crystal & case & theory & remark & C 1s BE (vs. E_vac of the adsorbate-free surface, one-point calibration to experiment) [eV] \\
\hline
surface-hydroxylated m-HfO₂(1̄11) (2.3 OH_t and 2.3 OH_br per nm²) & C atom (bonded to 3 H and Zn, and to Hf of the surface) of intact adsorbed ZnMe2, 0.76 nm⁻² coverage & HSE06 ΔSCF on r2SCAN+rVV10 geometries & its lab check passed, but had no case like this & 288.76 \\
α-cristobalite SiO₂(101) with OSiMe3 and OH coverages of 2.4 and 2.4 nm⁻² & C atom (in a molecule with no bond to the surface; bonded to 3 H and C) of intact adsorbed BuNH2, 0.61 nm⁻² coverage & HSE06 ΔSCF on r2SCAN+rVV10 geometries & its lab check passed, but had no case like this; one of several forms of this termination & 290.08 \\